Calculated properties

At the r2SCAN meta-GGA level, Li3AlSiO5 (Pna21) (at 600 K) shows a median phonon MFP for thermal transport of 29 nm, a median group velocity of heat-carrying phonons of 4.4 km s⁻¹ and a thermal-conductivity-weighted median phonon lifetime of 6.0 ps. According to r²SCAN+rVV10, samarium oxybromide (SmOBr) (P4/nmm) (600 K) has a median phonon MFP for thermal transport of 8.7 nm, a median group velocity of heat-carrying phonons of 2.6 km s⁻¹ and a thermal-conductivity-weighted median phonon lifetime of 3.3 ps. According to r2SCAN meta-GGA, Cu₂In₂S₆Si (Cc) (300 K) has a median phonon MFP for thermal transport of 52 nm, a median group velocity of heat-carrying phonons of 2.2 km s⁻¹ and a thermal-conductivity-weighted median phonon lifetime of 20 ps. At the r2SCAN meta-GGA level, ScAl7N8 (Cm) (at 300 K) shows a median phonon MFP for thermal transport of 270 nm, a median group velocity of heat-carrying phonons of 5.5 km s⁻¹ and a thermal-conductivity-weighted median phonon lifetime of 40 ps. According to r²SCAN+rVV10, SrAs (P-62m) (at 300 K) has a median phonon MFP for thermal transport of 27 nm, a median group velocity of heat-carrying phonons of 2.2 km s⁻¹ and a thermal-conductivity-weighted median phonon lifetime of 12 ps. According to r2SCAN meta-GGA, MgMoO₆Ra₂ (Fm3̄m) (600 K) has a median phonon MFP for thermal transport of 24 nm, a median group velocity of heat-carrying phonons of 2.7 km s⁻¹ and a thermal-conductivity-weighted median phonon lifetime of 7.7 ps. According to r2SCAN meta-GGA, B₆O₁₆Si₂Sr₃ (P1̄) (600 K) has a median phonon MFP for thermal transport of 12 nm, a median group velocity of heat-carrying phonons of 3.3 km s⁻¹ and a thermal-conductivity-weighted median phonon lifetime of 3.6 ps. According to r2SCAN meta-GGA, Cr₁₁K₃S₁₈ (C2/m) (600 K) has a median phonon MFP for thermal transport of 5.9 nm, a median group velocity of heat-carrying phonons of 2.4 km s⁻¹ and a thermal-conductivity-weighted median phonon lifetime of 2.6 ps.